First-principles data

[rev-vdW-DF2] (101) surface of α-cristobalite SiO2 with 4.9 Q³ silanols/nm², band of the O-H stretch of weakly hydrogen-bonded OH bonded to Si (the higher in wavenumber of 2 such; 2 modes per cell) at the reacting site before the step O-H* + SiMe2(NMe2)2 → O-SiMe2(NMe2)* + HNMe2, slab model with a cell area of 1.6 nm²: avg. bond length (stretching bonds) = 0.976 angstrom